formula	symmetry	theory	result
K2InCl4F	P4/mmm	HSE06	calculated band gap 4.9 eV
CuLaS2	P21/c	an optimally tuned hybrid with spin-orbit coupling	calculated band gap 2.5 eV
FMnN4Zn4	I-4	r²SCAN+rVV10	mean atomic volume 12 Å^3/atom
YNb3O6	Immm	r2SCAN	mean atomic volume 12 Å^3/atom